DFT results

With r2SCAN, we obtain for a Ga atom (bonded to 4 O; 2.33 Å from the defect) at interstitial H (charge -1; as a hydroxyl; nearest metals Ga at 2.3 Å, Ga at 2.4 Å, Ga at 3.0 Å, Ga at 3.0 Å and Ga at 3.1 Å) in amorphous InGaZnO4 of low density (5.53 g/cm³) (remark: such values missed their lab check; a learned potential made the glass; metals trap two of the electrons, and in HSE06 such forms are almost never as stable as charge +1; includes a lasting rearrangement of the glass) a ⁷¹Ga C_Q of 21.6 MHz and an electric field gradient asymmetry parameter of 0.51.